Calculated properties

[optB88-vdW] NaNCO (R3m), +1% biaxial strain in the (0001) plane: conduction-band effective mass = 0.65 m0
[DFT (PBEsol)] K2PdBr4 (P4/mmm), +2% uniaxial strain along [001]: conduction-band effective mass = 0.73 m0